PBE predicts that Mg4Zn3O7 (Imm2) (+1% biaxial strain in the (010) plane) (remark: doubtful) has a hole effective mass (harmonic mean over directions) of 2.109 m_e.
PBE predicts that tetragonal Ba2SbI (P4/mmm, no. 123) (+0.8% isotropic strain within the (001) plane) has a wavenumber of the lowest-lying optical phonon at the Brillouin zone centre (negative if imaginary) of 34.70 cm^-1.
r2SCAN predicts that orthorhombic MnFePd3Ni3 (Amm2, no. 38) (+3% isotropic strain within the (001) plane) has a density of electronic states g(E) within roughly 0.2 eV on either side of the Fermi level of 0.566 states/eV per atom, a spin polarisation in the vicinity of the Fermi level of -51.86 % and a maximum local spin moment of 3.944 μB.
PBE gives Mn6Ni6C (Fd-3m) a ΔEf of 0.0 eV atom⁻¹.